Calculated properties

At the one-shot HSE06 on r2SCAN+rVV10 orbitals and geometries level, a free-standing (010) slab of monoclinic (P21/c) ZrO2 with 6 cation layers (2-by-1 cell, both faces clean) (remark: not checked against measurements; the k-mesh can miss a band edge) shows an E_vac − E_CBM(bulk) averaged over both faces of 3.50 eV.
At the RPBE//r2SCAN+rVV10 level, initially unpassivated, dimerized germanium (100) in the buckled p(2×2) structure, after adsorbing 1.6 bromine atoms per nm² (1.28 nm² surface cell) (remark: r2SCAN+rVV10 missed its lab check on level shifts) shows an E_vac(modified) − E_vac(unmodified), each relative to the potential deep in the slab of 0.47 eV.
At the PBE0-D3(BJ)/SMD//B3LYP-D4 level, the aqueous-phase water attack that cleaves the Si-O bond of a low-k carbon-doped oxide model (the Si(CH3)2(OH)-OSi(OH)3 cluster) (in neat water with 3 additional explicit waters, associative route) (remark: this method missed its lab check) shows a Gibbs free energy barrier at 25 °C (largest rise from the reactants or any preceding minimum) of 129.1 kJ/mol and a lg(k/s⁻¹) per bond from Eyring theory in pure H2O at 25 °C of -9.8.
At the r2SCAN+rVV10 level, the reaction Ge2H6 → GeH2(GeH3)* + H* on bare Si0.5Ge0.5(100), with buckled dimers (p(2×2)) (1.22 nm² cell) (remark: not checked against measurements; one random arrangement of the alloy) shows a ΔE_rxn (separated reactants → adsorbed products) of -2.15 eV.
According to rev-vdW-DF2, Al(Me-amd)(C2H5)2 adsorbed on Al/Rh-terminated RhAl(110) (Me-amd: N,N'-dimethylacetamidinate) has an aluminum–nitrogen bond length in the adsorbate of 2.16 Å and a longest C-N bond length in the adsorbate of 1.49 Å.
According to ωB97X-D3(BJ), gaseous NiCp⁺ (triplet, cation of: (cyclopentadienyl)nickel) has a central atom–ligand distance d(Ni–C) of 2.140 Å.
According to DFT-PBEsol, an isolated C adatom on Ir(111) (remark: the same calculation in r2SCAN+rVV10 missed its lab check on barriers) has a hopping diffusion barrier E_hop along the lowest-barrier direction of 0.793 eV.
According to PBE0-D3(BJ), the gas-phase reaction Al(acac)3 + HF → AlF(acac)2 + Hacac (acac: acetylacetonato) (remark: not checked against measurements) has an enthalpy of reaction at 298 K of 13.6 kJ/mol and a reaction entropy at 298 K and 1 bar of 73 J/(mol K).